compound	space group	system	method	result
Cd1 Mg1 Te2	Amm2, #38	+1% uniaxial strain along [010]	hybrid DFT (HSE06)	computed minimum vertical band gap 2.174 eV; 50th-percentile optical transition energy 5.564 eV; energy relative to the unstrained structure 0.218 meV per atom; uniaxial stress (tension positive) 0.237 GPa
Cl5 K1 Na4	Immm, #71	-	DFT (LDA)	computed minimum vertical band gap 4.921 eV
C10H16N2O8Pd	P1	at 1 GPa	GW (G0W0@r²SCAN)	computed minimum vertical band gap 5.470 eV
H8 O12 P2 Zn3	P2_1/c, #14	-	AK13	computed minimum vertical band gap 5.952 eV